{"formula": "TeAsI", "sg": "P2_1/m, No. 11", "case": "atomically thin sheet, 4 ML", "xc": "PBEsol+D3(BJ)", "theoretical Eg [eV]": 0.95}